| formula | space group | case | method | remark | result |
|---|---|---|---|---|---|
| wurtzite GaN | P63mc | Ge on Ga's site next to Mn on Ga's site, charge +1, spin 2, about C1 symmetry, nucleus: Ga with 4 N at 1.94 to 1.97 Å, 3.18 Å from the atom with the most spin | PBEsol on HSE06 geometries | - | ⁶⁹Ga nuclear quadrupole coupling eQV_zz/h 8.28 MHz; atomic spin population (Voronoi partitioning) 0.013 electrons |
| beta-silicon nitride | - | carbon-for-silicon substitution (C_Si), spin state with total moment 0 μB for defect charge 0 and 1 μB for defect charge -1 | HISS | one charge is never the lowest (negative U) | mass-weighted displacement ΔQ between charge states 0 and -1 3.36 amu^½ Å; largest single-atom relaxation between charge states 0 and -1 0.49 angstrom |
| first transition state in the aqueous cleavage of the Si-Si bond of SiHF2-SiH3 (a cluster model of silicon) by HF2⁻ with NH4⁺ | - | 3 further explicit waters, etchant at 1 mol/L, its parts already together, associative path; at this point: Si-F forms | ωB97M-V/SMD//B3LYP-D4 | - | Wiberg bond index (WBI) for the Si-Si bond to the departing group 0.95; IAO-derived charge of the silicon center 1.32 e; IAO charge q(Si) of the leaving atom 0.33 e; Wiberg index of the developing Si···F bond 0.18 |
| β-ZrF4(100) | - | ligand transfer F* + HCOOH → HCOO* + HF, which hands HCOO to a top Zr atom (originally bonded to 6 F), 1.54 nm² cell | r2SCAN+rVV10 | the saddle may be that of another motion | TS Bader partial charge on the reacting Zr atom 2.87 e; TS Bader partial charge on the reacting F atom -0.76 e; TS Bader partial charge on the reacting H atom 0.78 e |
| α-cristobalite SiO2(101) slab with single (Q3) silanols at a coverage of 4.9 nm⁻² | - | C atom (in a molecule with no bond to the surface; bonded to 3 H and N) of intact adsorbed HNEtMe, surface concentration Γ = 0.61 nm⁻² | r2SCAN+rVV10 | at best metastable, as a reacted form is lower | length of the C–H bond 1.09 angstrom; length of the C–N bond 1.47 angstrom; z coordinate relative to the highest non-hydrogen atom of the slab without adsorbate 2.6 angstrom |
| the reaction AlI3* → AlI2* + I* on Al-terminated Al3Ti(110) precovered with 3.6 CH3CH(CH3)O per nm² | - | 1.4 nm² cell | rev-vdW-DF2 | this method missed its lab check on clean surfaces' barriers; the saddle has no imaginary mode on a rigid slab; the layer rearranges into a higher form than its reference, and a lower one may exist | coverage-induced shift of the transition-state energy from its clean-surface value, both relative to the gas phase 1.44 eV |
| regular Si-Si bond near the Si4O5N2/Si(001) interface with an F atom added | - | z = 0.1 Å into amorphous Si4O5N2, with z = 0 at interface 2 | r²SCAN | one site in one model; shallow levels aren't counted; the defect moves or rebonds away from this site; includes a wider rearrangement of the stack; its depth differs with its charge | q(E_F = E_VBM), Si 1 e; equilibrium defect charge for the Fermi level at E_C of Si -1 e |
| reaction Co(tmeda)Cl2* → Co(tmeda)Cl* + Cl* on Co(0001) | - | tmeda: tetramethylethylenediamine | optB88-vdW//rev-vdW-DF2 | the same calculation in rev-vdW-DF2 missed its lab check; a bond is so stretched that an adsorbate may be little more than its pieces; the path may not begin at the reactant's pose; it probably has a faster way to split; no saddle was found on the path; further bonds break past the saddle | barrier along the proposed path, relative to the adsorbed reactant 0.10 eV |
| bare Ir(111) | - | ordered monolayer of the thiol C12H10S (R-SH → RS* + ½ H2, R = biphenyl-4-yl), 4.49 molecules per nm², 2 per cell | rev-vdW-DF2 | - | average number of bonds to the surface 3 per molecule; bond length ⟨r(S_mol–Ir_surf)⟩ 2.50 angstrom |
| HfS2 (P-3m1) with Ta on 11.1% of the Hf sites (1.7×10²¹ cm⁻³) | - | bulk layered crystal, periodic array of neutral dopants, at the undoped r2SCAN+rVV10 lattice, no spin-orbit coupling | LAK on r2SCAN+rVV10 geometries | the same calculation in HSE06 missed its lab check; the mass is rough, as the band is strongly mixed | electron optical effective mass 0.785 m0; bare free-carrier plasmon energy 1.71 eV |
| zincblende gallium phosphide | - | complex of a cadmium-for-gallium substitution and a magnesium-for-gallium substitution (Cd_Ga–Mg_Ga), charge -1, spin 1/2, about Cs symmetry, nucleus: P with 4 Ga at 2.35 to 2.37 Å, 3.75 Å from the atom with the most spin, mean of 2 alike | DD-PBE0 on HSE06 geometries | the isotropic part lacks core polarization | isotropic ³¹P hyperfine coupling constant 7.17 MHz; dipolar ³¹P hyperfine coupling T (A∥ = A_iso + 2T) 8.84 MHz |
| zinc-blende GaAs | F-43m | Sn on Ga's site next to a vacancy of Ga, charge -1, spin 1/2, about C1 symmetry, nucleus: As with 4 Ga at 2.45 to 2.48 Å, 4.07 Å from the atom with the most spin, the higher in isotropic coupling's size of 2 such | PBEsol on HSE06 geometries | probably depends on the cell's size; sensitive to the k-mesh; the isotropic part lacks core polarization; in a test radical the isotropic part was over 25% off the all-electron value | ⁷⁵As isotropic hyperfine coupling constant a_iso 18.0 MHz; ⁷⁵As anisotropic hyperfine constant b (A∥ = a + 2b) 16.8 MHz |
| thermal ALD of CoSi2 on Si-terminated CoSi2(111) using Co(Me-amd)2 followed by SiH4 | - | doses: 10 Pa for 2 s then 100 Pa for 10 s, with 5 s purges, Me-amd: N,N'-dimethylacetamidinate | a mean-field microkinetic model on r2SCAN+rVV10//rev-vdW-DF2 (worse than guessing on published processes) | this model missed its lab check; growth from the precursor alone may be false; the precursor already loosens a ligand as it lands; the model has no sink for the precursor's carbon, so any that stays limits growth; the precursor may be bound too weakly, as this method favours another spin; a dose's limit may be the assumed depth at some temperatures | ALD window lower temperature limit, 50–400 °C scan 150 °C |
| initially clean Si(100)-p(2×2) with buckled dimers after adsorption of 5.1 HBr molecules per nm² | - | removal of one surface atom as SiBr4(g), 1.18 nm² surface cell | r2SCAN+rVV10 | not checked against measurements; a rebuilt layer, which a real surface needn't reach; an upper bound | removal energy at the easiest site found, with any ligands taken from the surface 3.14 eV |
| a single Hf adatom on W(211) | - | - | PBEsol | the same calculation in r2SCAN+rVV10 missed its lab check on metal adatoms | E_ads (vs. isolated atom, negative = bound) -7.719 eV |
| gaseous SiH3(NEt2) | - | name: (diethylamino)silane | binary-encounter-Bethe (BEB) theory on G0W0 levels//ωB97X-D3(BJ) | this method missed its lab check | total electron ionization (EI) cross-section maximum 18.6 Å² |